{"compound": "uncovered (111) face of rhodium", "system": "S atom (bonded to H and C, and to 2 Rh of the surface) of intact adsorbed BuSH, surface coverage 1.01 nm⁻²", "method": "RPBE ΔSCF on r²SCAN+rVV10 geometries", "remark": "its lab check passed, but had no case like this; at best metastable, as a reacted form is lower", "S 2p3/2 core-electron binding energy (CEBE) from EF on a scale anchored to one measured line [eV]": 163.96}